* reaction Mo((CH3)3CN)2(N(CH3)2)2* → Mo(CH3C(CH2)(CH3)N)((CH3)3CN)(N(CH3)2)2* + H* on Mo(110) precovered with 14.3 Zn per nm², 1.75 nm² cell: harmonic transition-state theory on RPBE//rev-vdW-DF2 (remark: may be too fast, as any rise to the separated fragments isn't counted) common logarithm of the reaction probability per molecule striking the surface from the gas at 300 °C -41.7
* gas-phase reaction Ru(C2H5)Cp(CO) + SiH(OSiH3)3 → RuH(Si(OSiH3)3)(C2H5)Cp(CO), second reactant: a molecular model of a hydride; surface modeled: silica: transition-state theory with Eckart tunneling on r²SCAN-D4//ωB97X-D3(BJ) (remark: not checked against measurements) log10(k∞/cm³ molecule⁻¹ s⁻¹) at 100 °C -20.1, log10(k∞/cm³ molecule⁻¹ s⁻¹) at 200 °C -19.2, log10(k∞/cm³ molecule⁻¹ s⁻¹) at 300 °C -18.6, log10(k∞/cm³ molecule⁻¹ s⁻¹) at 400 °C -18.1
* La- and Nb-codoped o-HfO2 (Pca2₁), La at 6.25% and Nb at 6.25% of the cation sublattice, (001) film at 0% biaxial strain, one quasi-random Hf28La2Nb2O64 cell, single domain, axis 1 the long one and 3 along the polarization as counted from fluorite: DFT (r2SCAN) (remark: not checked against measurements) out-of-plane d33,f of a substrate-clamped film -4.00 pm/V
* interstitial H in amorphous In-Ga-Zn-O with an In:Ga:Zn atomic ratio of 5:1:6, 162-atom sample no. 1, Fermi level at the conduction band minimum, against ½H2: HSE06 (relaxed in HSE06) (remark: a learned potential made the glass; not checked against measurements) E_f at the most stable site (q = +1) -1.21 eV, defect formation energy at the lowest-energy site (q = -1, only the hydride counted for q = -1) 1.04 eV
* Si(100)-(2×1), with one H on each dimer atom, reaction Si-H* + aniline → Si-NHPh* + H2, 1.18 nm² cell: r²SCAN+rVV10 (remark: not checked against measurements) ΔE, separated reactants → adsorbed products -0.38 eV, overall reaction energy, separated reactants to separated products -0.31 eV, E_des of the gaseous product 0.06 eV
* non-crystalline SiO2 with 4.1 surface OH groups per square nanometer, reaction O-H* + MoO2Cl2 → O-MoO2Cl* + HCl at a full inhibitor layer of butyl(dimethylamino)dimethylsilane (bound by SiMe2(nBu)(NMe2) + H* → SiC6H15* + C2H7N; 2.1 per nm²), less one molecule per cell,, 1.45 nm² cell: optB88-vdW//r²SCAN+rVV10 (remark: not checked against measurements; one patch of a glass that a learned potential made; the slab has a lower form) apparent barrier (transition state vs. separated reactants) 0.00 eV, Ea from the adsorbed state 0.74 eV, ΔE, separated reactants → adsorbed products -0.53 eV, overall reaction energy, separated reactants to separated products -0.10 eV
* a free-standing (111) film of 5 cation layers cut from cubic (Fm-3m) ZrO2, at -3% biaxial strain, bare, held to its symmetry: r²SCAN+rVV10 (remark: not checked against measurements) xx component of the bulk stress tensor at equal strain (x along the 6.97 Å in-plane cell vector, positive for tension) -10.34 GPa, bulk in-plane stress normal to the 6.97 Å cell axis at the film's strain (negative if compressive) -10.36 GPa, magnitude of σxy in the identically strained bulk (x along the 6.97 Å cell edge, y in-plane) 0.03 GPa
* elementary step SiH3Cl* → SiH2Cl* + H* on the Si-terminated (011) surface of IrSi (axes b < a < c): rev-vdW-DF2 (remark: this method missed its lab check; the top lies below the separated reactants or products) activation barrier relative to the adsorbed reactant -0.01 eV, transition-state energy relative to the gas-phase reactant -0.40 eV